Calculated properties

At the B3LYP-D4/C-PCM level, the third transition state in the aqueous oxidation of the Si-Si bond of Si(SiH3)F2-SiH3 (a cluster model of silicon) by HO2⁻ (1 further explicit water, etchant at 1 mol/L, multistep oxidation; at this point: Si-O forms and Si-O breaks) shows a Si-Si distance (bond to the leaving group) of 2.359 Å, a magnitude of the imaginary frequency of 44 cm-1, a Si-O distance (forming bond) of 2.605 Å and an angle between the forming bond and the bond to the leaving group of 48 degrees. According to CCSD(T)//ωB97X-D3(BJ), the gas-phase protolysis SiBr4 + PH3 → PH2SiBr3 + HBr has a reaction enthalpy at 298 K of 54.3 kJ/mol. At the r2SCAN+rVV10 level, Si(OEt)4 adsorbed on bare wurtzite ZnO(10-10) (coverage 0.54 per nm², intact) shows a deformation energy of the surface of 0.92 eV, a deformation energy of the adsorbate of 3.89 eV, an interaction energy of the deformed adsorbate and surface of -7.72 eV and a nonlocal dispersion term of the adsorption energy of -0.89 eV. According to RPBE, an N dangling bond (backed by two Si) near the interface of SiO2 on Si3N4 (2.8 Å into the amorphous Si3N4 from interface 2, total charge 0, reaction: N-H → bare N + H on a nearby anion) (remark: one path at one site in one model; no saddle lies above both ends; not checked against measurements) has a forward barrier of 1.30 eV and a reverse barrier of 0.00 eV. According to r2SCAN + Landauer transport, H at the Σ19 (331)[1$\bar{1}$0] symmetric-tilt GB of fcc Cu (interstitial segregant, 3.59 atoms/nm² of boundary) (remark: this method missed its lab check on pure metals' clean boundaries; may not be converged) has a specific resistance added to the clean boundary's of 0.088 fΩ m², a specific resistance of 0.342 fΩ m², a mean electron reflection probability of 28.4 % and a Landauer conductance per area of 0.8290 ×10¹⁵ S/m². At the r²SCAN level, an O atom (bonded to 4 In; 3.18 Å from the defect) at interstitial H (charge +1; as a hydroxyl; nearest metals In at 2.6 Å, In at 2.6 Å, In at 2.6 Å, In at 2.7 Å and In at 2.8 Å) in amorphous In2O3 (remark: not checked against measurements; a learned potential made the glass; without the cell's charged background, about 0.2 eV higher per unit of positive charge; with the core hole its sign may differ) shows an initial-state O 1s binding-energy shift (relative to its element's mean in the defect-free film) of 0.08 eV and an initial-state O 1s binding-energy shift (relative to the same atom without the defect) of 0.07 eV. According to transition-state theory with Eckart tunneling on r2SCAN-D4//ωB97X-D3(BJ), the homogeneous gas reaction in which RuOF$_{4}$ and SiH$_{2}$I$_{2}$ swap ligands to yield RuOF$_{3}$I and SiH$_{2}$FI (remark: not checked against measurements) has a log10 of the rate constant in cm³ molecule⁻¹ s⁻¹ (100 °C, high-pressure limit) of -17.6, a log10 of the rate constant in cm³ molecule⁻¹ s⁻¹ (200 °C, high-pressure limit) of -17.0, a log10 of the rate constant in cm³ molecule⁻¹ s⁻¹ (300 °C, high-pressure limit) of -16.7 and a log10 of the rate constant in cm³ molecule⁻¹ s⁻¹ (400 °C, high-pressure limit) of -16.4. At the r²SCAN level, an extra V atom in amorphous Hf41Si11N48 (relaxed from the largest voids, mean over sites) (remark: this method missed its lab check; a learned potential made the glass; single hops understate the barrier to diffusion) shows a barrier of the easiest single hop of 1.26 eV and a solution energy at the easiest hop's saddle (against bulk V) of 1.62 eV. At the rev-vdW-DF2 level, a substitutional Co impurity at a lattice site 4.6 Å beneath the (10$\bar{1}$0) surface of Ru (remark: this method missed its lab check on pure metals; its moment differs between functionals, so its structure may too; a lower magnetic state may have been missed) shows a substitution energy (Co taken from ferromagnetic solid Co, Ru returned to solid Ru) of 0.33 eV. At the DLPNO-CCSD(T)/CBS//B3LYP-D4 plus ωB97M-V/SMD solvation level, the aqueous oxidation of the Si-Si bond of SiH2(SiH3)-SiH3 (a cluster model of silicon) by H2O2 (1 further explicit water, etchant at 1 mol/L, multistep oxidation) (remark: this method missed its lab check) shows a Gibbs energy of the reactant complex relative to the separated reactants (25 °C) of 27.8 kJ/mol, a Gibbs energy of the first transition state relative to the separated reactants (Si-O forms, 25 °C) of 149.1 kJ/mol, a Gibbs energy of the intermediate relative to the separated reactants (with the bond whole, 25 °C) of 144.8 kJ/mol, a Gibbs energy of the second transition state relative to the separated reactants (Si-O forms, Si-Si breaks and O-O breaks, 25 °C) of 147.7 kJ/mol and a Gibbs energy of the product complex relative to the separated reactants (25 °C) of -473.6 kJ/mol. At the ωB97X-D3(BJ) level, the gas-phase formation of SiI$_{4}$ and CH$_{3}$OH from SiI$_{3}$OCH$_{3}$ and HI by protonolysis shows a Si-O distance (reacting bond in the first reactant) of 1.62 Å, a Si-O Mayer bond order (reacting bond in the first reactant) of 1.32, a Hirshfeld charge on the Si in the first reactant of 0.27 e, a H-I distance (reacting bond in the second reactant) of 1.61 Å and a H-I Mayer bond order (reacting bond in the second reactant) of 0.99. At the r2SCAN+rVV10 + harmonic transition-state theory on rescaled r2SCAN geometries and vibrations level, He migration by the interstitial mechanism in Pt (Fm-3m) (under 1 bar of He, as if the solution stayed dilute and no compound formed) (remark: not checked against measurements; run without spin, though r2SCAN would give the crystal moments; in at least one functional the barrier is too small to resolve; rough, as the barrier is comparable to kT) shows a log10 of the permeability in atoms/(m s) (100 °C) of -52.9, a log10 of the permeability in atoms/(m s) (400 °C) of -22.0 and a log10 of the permeability in atoms/(m s) (800 °C) of -7.6.